formula & symmetry & case & theory & total magnetic moment per cell [μB] & largest atomic spin magnetic moment [μB] \\
\hline
icosahedral boron arsenide (B6As) & - & neutral vacancy on the As sublattice, calculated in a cell of 56 atoms & revTPSS & 0.999 & 0.228 \\
ZnCoO3 & R-3 & neutral Co-on-Zn antisite, calculated in a cell of 40 atoms & DFT-PBE & 10.92 & 2.594 \\